Computed values

Compound; Space group; Theory; Theoretical band gap [eV]
CaLa3In4; #123; DFT (r2SCAN); 0.00
CaMgGe2O6; C2/c; hybrid DFT (HSE06); 5.17